Simulation summary

RuMnSrGe2 (space group #129) was studied in DFT-r2SCAN, where its maximum local moment m_max equals 3.81 μB, its saturation magnetization equals 0.00 T, its magnitude of the spin polarization at the Fermi level equals 0.0 % and its lowest energy among non-FM spin configurations, referenced to FM equals -140 meV per magnetic atom.
(CO2)(Cl2) (space group R-3m) was studied in r2SCAN+D4, where its total magnetic moment per atom equals 0.00 Bohr magnetons per atom.
CaRe3B4 (space group P63/m) was studied in DFT-r2SCAN, where its calculated band-gap energy equals 0.00 eV.
Within PBEsol+DMFT at 600 K with no U on the anions and a fixed double counting, PtNiO2 (space group #166) (double counting: fixed, kelvin: 600) is found to have a magnetic-ion contribution to the states at the poorer edge of the DMFT gap (0 if there is no gap or a wide band sets it) of 0.0 %.